{"formula": "4H-SiC", "sg": "P63mc", "case": "B on Si's site next to Sc on Si's site, 4H polytype, charge 0, on the Si site with 4 C at 1.88 to 1.89 Å, atom: C with 1 B at 1.61 Å, 1 C at 1.84 Å, 2 Si at 1.99 to 2.00 Å and 1 Sc at 2.34 Å, 1.6 Å from the defect", "xc": "HSE06 ΔSCF on r2SCAN geometries", "remark": "such values missed their lab check", "carbon 1s core-electron binding energy minus its value at the same site in the defect-free lattice [eV]": 1.41, "C 1s XPS chemical shift vs. the mean of all carbon sites in the defect-free crystal [eV]": 1.38}